DFT results

Task: estimate the r2SCAN+rVV10 result for a single Ni adatom on Si(111), with one H on each top Si atom (remark: the adatom is metastable, as it's lower once it enters or rearranges the surface; it lies within the top layers, so is no ordinary adatom).
Answer: d(ad–Si), shortest, most stable site 2.28 angstrom, adatom height at the lowest-energy site, relative to the outermost atom of the clean surface -2.14 angstrom and abs(ms) of the adatom from Hirshfeld partitioning, lowest-energy adsorption site 0.00 Bohr magnetons

Task: estimate the r2SCAN+rVV10 result for an isolated Mo atom on pristine Pnma-NiSi(010) (b < a, c) (remark: the thin slab distorts; the surface is metastable, as it has a lower form).
Answer: d(ad–Si), shortest, most stable site 2.41 angstrom, adatom height at the lowest-energy site, relative to the outermost atom of the clean surface 0.70 angstrom, Bader charge q in the most favorable site 0.27 e and abs(ms) of the adatom from Hirshfeld partitioning, lowest-energy adsorption site 0.61 Bohr magnetons